orthorhombic AgTe₅ [Cmcm, orthorhombic]; DFT (PBEsol); resistivity of a square wire of width 8 nm at 300 K 34.7 μΩ-cm
tetragonal YB₂C₂ [I4/mcm, tetragonal]; DFT (PBEsol); resistivity of a square wire of width 8 nm at 300 K 30.5 μΩ-cm